Simulation summary

[PBEsol+DMFT] WMoS3Se (P3m1), uniaxial strain ∥ [0001]: +3.6%: largest screened d-shell local moment in the paramagnetic phase = 0.000 μ_B, largest instantaneous d-electron local moment = 1.729 μ_B
[PBEsol+DMFT] Zr5Co (P4/mmm), sheared by +4.5% between the [100] and [001] axes: largest screened d-shell local moment in the paramagnetic phase = 0.424 μ_B, largest instantaneous d-electron local moment = 1.488 μ_B, m*/m_band = 1.177